First-principles data

Compound, Space group, System, Theory, Result
Ir₂Zr, Fd-3m, -, PBE, density of states within about 0.2 eV of the Fermi energy 0.964 states/eV per atom
Mg2CuO3, Immm, -1.6% uniaxial strain along [010], PBE, density of states within about 0.2 eV of the Fermi energy 0.547 states/eV per atom; spin polarization ratio near the Fermi energy -49.11 %; largest atomic spin magnetic moment 0.388 μB; energy relative to the unstrained structure 1.163 meV/atom; uniaxial stress (tension positive) -1.377 GPa